First-principles data

[PW91] MgGeP2 (magnesium germanium phosphide) in Pna2_1, no. 33, silicon at the germanium position, 1 out of 8 (remark: doubtful: it includes the strain energy of another functional's geometry): substitutional energy = -0.48 eV
[PBE+D3(BJ)] Mo3ReS8 in Pmm2, no. 25: lattice constant a = 3.133 Å, lattice parameter b = 12.05 Å, c-axis lattice parameter = 5.451 Å
[r2SCAN] B2 ScRu: DOS within ~0.4 eV of E_F = 0.791 states/eV per atom, VRH shear modulus G = 56.77 GPa, E_Hill = 151.4 GPa, c11 = 262.8 GPa, c12 = 95.56 GPa, c44 = 43.61 GPa; vs measured: Young's modulus 155 GPa (B2)
[HSE06@PBE] ordered AlTe0.5Se0.5 in R3m, no. 160, two-dimensional (2D) nanosheet, thickness 1 layer (remark: doubtful): valence band maximum below the vacuum level = 5.73 eV
[PBE] cubic dititanium carbide, neutral titanium self-interstitial, C-rich limit, 24-atom supercell: ΔE_f = 5.93 eV
[PET-MAD-S 1.6 (machine-learned potential)] Al3In2As3Sb2 in Cm, no. 8: VRH shear modulus G = 28.45 GPa, E_Hill = 72.91 GPa, highest phonon frequency at q = 0 for the cell used in the calculation = 344.8 cm-1, mixing energy relative to In5As3Sb2 and Al5As3Sb2 in the Cm structure = 14.95 meV per atom, Poisson's ratio (Hill) = 0.282, Vickers hardness H_V from an empirical formula = 4.295 GPa
[r2SCAN] MgZn4CdO6 in P3m1, no. 156 (remark: doubtful: it includes the strain energy of another functional's geometry): mixing energy relative to MgZn5O6 and MgCd5O6 in the P3m1 structure = 19.80 meV per atom
[r2SCAN+D3(BJ)] ZrSeTe in P3m1: DOS within ~0.4 eV of E_F = 0.141 states/eV per atom